First-principles data

Ga2TeS, neutral S vacancy in a sheet, 48-atom cell, from the pure elements | DFT-r2SCAN | defect formation enthalpy ΔHf: 3.69 eV
Pb5SnTe6 (C2/m, no. 12), (010)-oriented surface, 20.4 Å thick layer | DFT-PBEsol | γ_surf: 0.38 J/m2
CuInSn, (101) film, about 11 Å thick ({111} on the underlying cubic axes), with Au for the outermost In | v2-sregTM | E_vac − EF: 4.54 eV
CrPdAs (Pnma, no. 62), (001)-oriented surface, 3.8 Å thick layer | MACE-MPA-0 (machine-learned potential) | γ_surf: 0.95 J/m2
LaAuZn2Ge (I4mm, no. 107), (100)-oriented surface, 6.3 Å thick layer | DFT-r2SCAN | N(E) within ~0.2 eV of EF: 0.468 states/eV per atom
CuIn2Se3Cl (Cm, no. 8), (010)-oriented surface, 10.2 Å thick layer | TM | theoretical min. direct gap: 0.911 eV
Ta2Nb4CN5 (Pmm2), W substituting for Ta (next to 6 N), 1 in 8 | DFT-PBEsol | N(E) within ~0.4 eV of EF: 0.260 states/eV per atom
Gd2B3C2 (Cmmm, no. 65), (010)-oriented surface, 20.5 Å thick layer | DFT-HSE06 | E_vac − EF: 5.22 eV